Calculated properties

## TiTe₂ (0001) [P3̄m1] on a NbN (101̄1) [P6̄m2] substrate
r²SCAN+rVV10 results
work of separation: 1.80 J/m^2
shortest interatomic distance across the interface: 2.83 angstrom
ΔΦ (film relative to the substrate): 1.41 eV

## Pm-3m Sc3InN(110) on Fddd Sc2S3(001)
r²SCAN+rVV10 results
remark: this method failed a lab check: work of separation
work of separation: 1.50 J/m^2

## Cd₂SeTe (001) with a HfNi₂Ga overlayer
DFT-r2SCAN results
interface energy E_int: 0.59 J/m^2

## AlGaAs₂ (001) with a TaC overlayer
r²SCAN with HSE06 band edges results
remark: this method failed a lab check: a barrier's change between two contacts on one III–V crystal; this method failed a lab check: a barrier's change between two nitrides or other such compounds on Si or Ge
barrier height ΦBn: 0.47 eV
barrier height ΦBp: 1.26 eV

## AlAs/Si₁₋ₓGeₓ (x = 0.875), strained to GaAs (110)
HSE06 with spin–orbit coupling results
remark: this method failed a lab check: barrier for electrons
CBO (second layer relative to the first layer): -0.022 eV

## Sc₀.₇La₀.₃O₁.₅ on a GaN substrate
r²SCAN with hybrid band edges results
remark: a learned potential made the glass; this method failed a lab check: barrier for electrons
CBO (insulator relative to the semiconductor): 1.708 eV

## HfSe₂ monolayer/Ti (0001)
r²SCAN+rVV10 results
ideal work of separation (unrelaxed): 2.529 J/m^2
vertical separation dz at the interface: 2.073 angstrom
work function Φ of the contact: 4.745 eV
change in vacuum level upon adsorption of the 2D material: 0.045 eV

## MoSb on amorphous SiO2
r²SCAN with HSE06 band edges results
remark: a learned potential made the glass; doubtful
barrier height ΦBp: 4.794 eV

## AlAs (110) [F4̄3m] grown on LaRhO₃ (001) [Pnma]
r²SCAN+rVV10 with HSE06 band edges results
VBO (film relative to the substrate): 0.88 eV
CBO (film relative to the substrate): 0.71 eV

## Cmc21 K2S3(110) on P21/m V2O5(001)
r²SCAN+rVV10 results
work of separation: 0.70 J/m^2
shortest interatomic distance across the interface: 2.77 angstrom
interface dipole: -3.45 eV

## Mg₀.₉Sc₀.₁O₁.₀₅ on a GaN substrate
dielectric-dependent PBE0 results
remark: a learned potential made the glass
theoretical insulator band gap: 5.619 eV

## TiW (100) [Fd3̄m] [bcc (100)] on a TiO₂ (100) [P4₂/mnm] substrate
r²SCAN+rVV10 with HSE06 band edges results
remark: this method failed a lab check: a barrier's change between two metals on one substrate
barrier height ΦBn: 0.46 eV
barrier height ΦBp: 2.92 eV

## SnS₂ monolayer/TiS₂
r²SCAN+rVV10 results
ideal work of separation (unrelaxed): 0.232 J/m^2
vertical separation dz at the interface: 3.299 angstrom
work function Φ of the contact: 5.913 eV
change in vacuum level upon adsorption of the 2D material: -0.129 eV

## MoS2 on Mo0.75W0.25Se2
r²SCAN+rVV10 with HSE06 band edges results
CBO (top layer relative to the bottom layer): -0.408 eV

## ZrSiS (001) [P4/nmm] on an AlP (100) [F4̄3m] substrate
r²SCAN+rVV10 results
shortest interatomic distance across the interface: 2.42 angstrom
interface dipole: -0.83 eV

## β-Al₀.₂₅In₀.₂₅Ga₁.₅O₃/β-(AlₓGa₁₋ₓ)₂O₃ (x = 0.125), strained to β-Al₀.₂₅Ga₁.₇₅O₃ (010)
a dielectric-dependent hybrid with spin–orbit coupling results
remark: this method failed a lab check: barrier for holes
VBO (first layer relative to the second layer): 0.017 eV